DFT results

antipolar orthorhombic Pbca HfO2, on a (001) polar-phase template at -2% epitaxial strain, each phase in its own minimum-energy orientation; r2SCAN+rVV10; ECN(Hf) 6.8; d_mean(Hf), bond length 2.135 Å; ECN(O) 3.4; d_mean(O), bond length 2.132 Å
polar orthorhombic (Pca21) Hf0.5Zr0.5O2, (111) film at +3% biaxial strain, one quasi-random Hf16Zr16O64 cell; r2SCAN+rVV10; ECN(Hf) 6.6; d_mean(Hf), bond length 2.143 Å; ECN(Zr) 6.5; d_mean(Zr), bond length 2.153 Å; ECN(O) 3.3; d_mean(O), bond length 2.149 Å